{"formula": "Zr2Pt2GaSb", "sg": "#43", "xc": "r²SCAN", "lattice constant a [Å]": 8.897, "lattice constant b [Å]": 8.902, "lattice constant c [Å]": 12.56}
{"formula": "hafnium(III) nitride", "sg": "#194", "xc": "r²SCAN", "lattice constant a [Å]": 3.133, "lattice constant c [Å]": 5.415}
{"formula": "rubidium cyanamide", "sg": "#12", "xc": "HSE", "lattice constant a [Å]": 6.104, "lattice constant b [Å]": 6.040, "lattice constant c [Å]": 6.044}
{"formula": "Sc4AsSeS2", "sg": "#65", "xc": "r²SCAN", "lattice constant a [Å]": 7.596, "lattice constant b [Å]": 10.72, "lattice constant c [Å]": 3.783, "density [g/cm³]": 4.288, "mean distance to the nearest neighbour [Å]": 2.651, "mean distance from Se to its 6 nearest neighbours [Å]": 2.739}